GeSi3 (P-4m2), Re_Ge, chemically ordered alloy
functional: r2SCAN meta-GGA
remark: may be far off, from a poor partition
net atomic charge of Re from Bader analysis, defect charge state 0: -1.10 e
net atomic charge of Re from Bader analysis, defect charge state -1: -1.32 e

h-BN, Re_B
functional: r2SCAN+rVV10
remark: this charge state isn't settled
net atomic charge of Re from Bader analysis, defect charge state -2: 1.01 e